DFT results

Task: estimate the r2SCAN+rVV10 result for MoFeCoGe (space group F-43m).
Answer: formation energy 0.07 eV per atom

Task: estimate the DFT (PBEsol) result for Mn2FeAl3 (space group P4/mmm).
Answer: formation energy -0.29 eV per atom